DD-PBE0 on HSE06 geometries gives S at the N position (S_N) in w-AlN (charge 0, spin 1/2, about Cs symmetry, nucleus: S with 4 Al at 2.21 to 2.31 Å, part of the defect, 2.31 Å from the atom with the most spin) a quadrupole coupling eQVzz/h of ³³S of 1.56 MHz and a net spin on the atom (in its Voronoi cell) of 0.001 electrons.
PBEsol on HSE06 geometries predicts that S on P's site next to a vacancy of Ga in zinc-blende GaP in F-43m (charge -1, spin 1/2, about Cs symmetry, nucleus: S with 3 Ga at 2.34 to 2.35 Å, part of the defect, 3.77 Å from the atom with the most spin) has a quadrupole coupling eQVzz/h of ³³S of 17.8 MHz and a net spin on the atom (in its Voronoi cell) of 0.006 electrons.